Crystal; Space group; Functional; ρ [g cm⁻³]; Energy relative to competing phases [meV per atom]; Cohesion energy [eV/atom]; Electronic DOS g(E_F) [per eV per atom]
Si2Te; Cmcm; r2SCAN+rVV10; 3.93; 53; 4.05; 0.08